Calculated properties

diamond cubic Si, Zn–Zn defect pair (Zn_{Si}–Zn_{Si}), charge 0, spin 1, about D3d symmetry, nucleus: Si with 4 Si at 2.34 to 2.36 Å, 2.34 Å from the atom with the most spin, mean of 12 alike / DD-PBE0 on HSE06 geometries (remark: the ground state is unsure; probably depends on the cell's size; the isotropic part lacks core polarization) / ²⁹Si isotropic hf coupling (Axx + Ayy + Azz)/3: 1.32 MHz / ²⁹Si dipolar hyperfine coupling T (A∥ = a_iso + 2T): -1.01 MHz